{"formula": "KIn2Sb2", "sg": "C2/m, #12", "xc": "r2SCAN+rVV10, for the best-conducting or the mean polarisation", "remark": "above a zero of ε1 at 1.06 eV that is too damped to count", "lowest plasmon excitation energy (polarization-averaged or polarized along the best-conducting direction) [eV]": 11.85}
{"formula": "Ni7GaAs2", "sg": "I4/mmm, #139", "xc": "r2SCAN, for the best-conducting or the mean polarisation", "remark": "above a zero of ε1 at 0.69 eV that is too damped to count", "lowest plasmon excitation energy (polarization-averaged or polarized along the best-conducting direction) [eV]": 18.90}
{"formula": "LiSn4Te7", "sg": "P-3m1", "xc": "r2SCAN+rVV10, for the best-conducting or the mean polarisation", "remark": "above a zero of ε1 at 0.92 eV that is too damped to count", "lowest plasmon excitation energy (polarization-averaged or polarized along the best-conducting direction) [eV]": 15.69}
{"formula": "Dy3Pd2In3", "sg": "P-62m, #189", "xc": "r2SCAN+rVV10, for the best-conducting or the mean polarisation", "remark": "above a zero of ε1 at 2.49 eV that is too damped to count", "lowest plasmon excitation energy (polarization-averaged or polarized along the best-conducting direction) [eV]": 12.77}
{"formula": "Li2Sr2Ge3", "sg": "Cmcm", "xc": "r2SCAN, for the best-conducting or the mean polarisation", "remark": "above a zero of ε1 at 1.23 eV that is too damped to count", "lowest plasmon excitation energy (polarization-averaged or polarized along the best-conducting direction) [eV]": 12.93}
{"formula": "FePd5", "sg": "Cmmm", "xc": "r2SCAN, for the best-conducting or the mean polarisation", "lowest plasmon excitation energy (polarization-averaged or polarized along the best-conducting direction) [eV]": 7.79}
{"formula": "Hf3InN", "sg": "Cmcm", "xc": "r2SCAN, for the best-conducting or the mean polarisation", "remark": "above a zero of ε1 at 1.57 eV that is too damped to count", "lowest plasmon excitation energy (polarization-averaged or polarized along the best-conducting direction) [eV]": 15.83}
{"formula": "DyCuGa3", "sg": "I-4m2, #119", "xc": "r2SCAN, for the best-conducting or the mean polarisation", "remark": "above a zero of ε1 at 0.89 eV that is too damped to count", "lowest plasmon excitation energy (polarization-averaged or polarized along the best-conducting direction) [eV]": 14.65}
{"formula": "HfTiCN", "sg": "R3m, #160", "xc": "r2SCAN+rVV10, for the best-conducting or the mean polarisation", "remark": "above a zero of ε1 at 1.91 eV that is too damped to count", "lowest plasmon excitation energy (polarization-averaged or polarized along the best-conducting direction) [eV]": 17.71}
{"formula": "SmZrSn", "sg": "P4/nmm, #129", "xc": "r2SCAN, for the best-conducting or the mean polarisation", "remark": "above a zero of ε1 at 0.46 eV that is too damped to count", "lowest plasmon excitation energy (polarization-averaged or polarized along the best-conducting direction) [eV]": 14.19}
{"formula": "Ti3SiN2", "sg": "P63/mmc", "xc": "r2SCAN, for the best-conducting or the mean polarisation", "remark": "above a zero of ε1 at 0.36 eV that is too damped to count", "lowest plasmon excitation energy (polarization-averaged or polarized along the best-conducting direction) [eV]": 16.03}
{"formula": "Ti2S", "sg": "Pnnm", "case": "wavelength: 633, thickness: 10", "xc": "PBEsol, for the best-conducting or the mean polarisation", "remark": "above a zero of ε1 at 1.20 eV that is too damped to count", "lowest plasmon excitation energy (polarization-averaged or polarized along the best-conducting direction) [eV]": 20.43}
{"formula": "Th2Rh2Hg", "sg": "P4/mbm", "xc": "r2SCAN, for the best-conducting or the mean polarisation", "remark": "above a zero of ε1 at 0.86 eV that is too damped to count", "lowest plasmon excitation energy (polarization-averaged or polarized along the best-conducting direction) [eV]": 13.44}
{"formula": "Y4Pd3Ga16", "sg": "P4/mmm, #123", "xc": "r2SCAN, for the best-conducting or the mean polarisation", "remark": "above a zero of ε1 at 0.73 eV that is too damped to count", "lowest plasmon excitation energy (polarization-averaged or polarized along the best-conducting direction) [eV]": 14.18}
{"formula": "Fe4Ir", "sg": "I4/m, #87", "xc": "r2SCAN+rVV10, for the best-conducting or the mean polarisation", "remark": "above a zero of ε1 at 2.73 eV that is too damped to count", "lowest plasmon excitation energy (polarization-averaged or polarized along the best-conducting direction) [eV]": 14.90}
{"formula": "YZr2Sn", "sg": "Fm-3m, #225", "xc": "r2SCAN, for the best-conducting or the mean polarisation", "remark": "above a zero of ε1 at 2.35 eV that is too damped to count", "lowest plasmon excitation energy (polarization-averaged or polarized along the best-conducting direction) [eV]": 15.00}
{"formula": "Sc5TaC4", "sg": "C2/m, #12", "xc": "r2SCAN, for the best-conducting or the mean polarisation", "remark": "above a zero of ε1 at 0.55 eV that is too damped to count", "lowest plasmon excitation energy (polarization-averaged or polarized along the best-conducting direction) [eV]": 15.70}
{"formula": "MgTiIn2", "sg": "P4/mmm, #123", "xc": "r2SCAN+rVV10, for the best-conducting or the mean polarisation", "remark": "above a zero of ε1 at 0.82 eV that is too damped to count", "lowest plasmon excitation energy (polarization-averaged or polarized along the best-conducting direction) [eV]": 12.94}
{"formula": "Nb5Bi", "sg": "Cmmm, #65", "xc": "r2SCAN, for the best-conducting or the mean polarisation", "remark": "above a zero of ε1 at 0.96 eV that is too damped to count", "lowest plasmon excitation energy (polarization-averaged or polarized along the best-conducting direction) [eV]": 19.90}
{"formula": "Sc3Rh7P4", "sg": "C2/m, #12", "xc": "r2SCAN+rVV10, for the best-conducting or the mean polarisation", "remark": "above a zero of ε1 at 1.03 eV that is too damped to count", "lowest plasmon excitation energy (polarization-averaged or polarized along the best-conducting direction) [eV]": 21.27}
{"formula": "Ti3C2Sb", "sg": "P63/mmc, #194", "xc": "r2SCAN, for the best-conducting or the mean polarisation", "remark": "above a zero of ε1 at 2.20 eV that is too damped to count", "lowest plasmon excitation energy (polarization-averaged or polarized along the best-conducting direction) [eV]": 19.68}
{"formula": "Sc3S2", "sg": "R-3m", "xc": "r2SCAN+rVV10, for the best-conducting or the mean polarisation", "remark": "above a zero of ε1 at 0.68 eV that is too damped to count", "lowest plasmon excitation energy (polarization-averaged or polarized along the best-conducting direction) [eV]": 12.52}
{"formula": "Nb4CrSi3", "sg": "I4/mcm", "xc": "r2SCAN, for the best-conducting or the mean polarisation", "remark": "above a zero of ε1 at 0.31 eV that is too damped to count", "lowest plasmon excitation energy (polarization-averaged or polarized along the best-conducting direction) [eV]": 20.23}
{"formula": "Ti5CoSb2", "sg": "I4/mcm, #140", "xc": "r2SCAN, for the best-conducting or the mean polarisation", "remark": "above a zero of ε1 at 1.26 eV that is too damped to count", "lowest plasmon excitation energy (polarization-averaged or polarized along the best-conducting direction) [eV]": 17.56}